Calculated properties

We ran vdW-DF-cx on AgBr3ClCs2Li (P4mm, no. 99) (remark: doubtful: it includes the strain energy of another functional's geometry) and found that its enthalpy of mixing ΔH_mix from the P4mm end members Cs2LiAgBr4 and Cs2LiAgCl4 is 3.129 meV per atom.
We ran rVV10 on AgBr2Cl2Cs2Li (Pmm2, no. 25) (remark: doubtful: the cell and its end members may not have kept one structure) and found that its enthalpy of mixing ΔH_mix from the P4mm end members Cs2LiAgBr4 and Cs2LiAgCl4 is 11.06 meV per atom.